LAK on r2SCAN geometries run on low-density amorphous InGaZnO4 (4.75 g/cm³), O atom (bonded to 1 In, 1 Ga and 1 Zn; 2.84 Å from the defect) at an O vacancy (charge +2; the missing O was bonded to 2 In and 1 Ga; nearest metals In at 1.9 Å, In at 2.5 Å, Ga at 2.7 Å, Ga at 3.4 Å and In at 3.8 Å) (remark: such values missed their lab check; a learned potential made the glass) finished: C_Q(¹⁷O) = 5.94 MHz